DFT results

formula	system	theory	remark	integrated absorption intensity A gained per cell, as for one IR line of equal height [km/mol]
(101)-oriented alpha-cristobalite SiO$_2$ with 4.9 Q3 Si-OH surface sites per nm²	gain peak (mostly the wag of CH2 bonded to C and N) in the infrared difference spectrum (after less before, reacting groups only, field normal to the surface, 20 cm-1 line width) of the step O-H* + Hf(NEt2)4 → O-Hf(NEt2)3* + HNEt2, supercell cross-section 1.6 nm²	r2SCAN+rVV10	not checked against measurements; the product may have lower forms	25